Calculated properties

formula & symmetry & case & functional & near-Fermi-level density of states (DOS, window half-width ≈ 0.4 eV) [states/eV per atom] \\
\hline
Pd$_{2}$ZrSb & P6$_{3}$/mmc & substitutional Si impurity at the Sb site ($\mathrm{Si_{Sb}}$), 1 in 8 & DFT-HSE06 & 0.404 \\